* InBr₃⁻ formation by DEA to InBr₃·THF with loss of THF in the gas phase, thf: tetrahydrofuran: ωB97M-V//ωB97X-D3(BJ) (remark: not checked against measurements) 0 K thermochemical limit for the reaction -1.31 eV
* electron-impact dissociative attachment of GaFI₂ gas forming GaI₂ and F⁻: ωB97M-V//ωB97X-D3(BJ) (remark: not checked against measurements) 0 K thermochemical limit for the reaction 1.69 eV
* gas-phase dissociative ionization e⁻ + Ta(tBu)Cl4 → TaCl4 + tBu⁺ + 2 e⁻: PBE0-D3(BJ)//ωB97X-D3(BJ) (remark: not checked against measurements) 0 K thermochemical limit for the reaction 8.54 eV
* gas-phase dissociative ionization e⁻ + SiI(NMe2)2 → SiI(NMe2) + NMe2⁺ + 2 e⁻: r2SCAN-D4//ωB97X-D3(BJ) (remark: not checked against measurements; a ground state's spin is unsure; the ion is taken intact, though it has a lower isomer) 0 K thermochemical limit for the reaction 10.65 eV
* the gas-phase dissociative ionization e⁻ + MgH(iPr) → Mg(iPr)⁺ + H + 2 e⁻: ωB97M-V//ωB97X-D3(BJ) (remark: not checked against measurements) 0 K thermochemical limit for the reaction 9.22 eV
* fragmentation of gaseous Se(CF₃)₂ into Se(CF₃) and CF₃⁻ upon electron capture: ωB97M-V//ωB97X-D3(BJ) (remark: not checked against measurements) 0 K thermochemical limit for the reaction 0.88 eV
* gas-phase dissociative electron attachment e⁻ + Rh(iPr-amd) → Rh + iPr-amd⁻, iPr-amd: N,N'-diisopropylacetamidinato: B2GP-PLYP-D3(BJ)//ωB97X-D3(BJ) (remark: not checked against measurements; a ground state's spin is unsure; an atom's spin-orbit lowering may be too small) 0 K thermochemical limit for the reaction 1.16 eV
* F-atom loss on electron ionization of gaseous TeOF₂ (products: TeOF⁺ + F + 2 e⁻): ωB97M-V//ωB97X-D3(BJ) (remark: not checked against measurements) 0 K thermochemical limit for the reaction 13.53 eV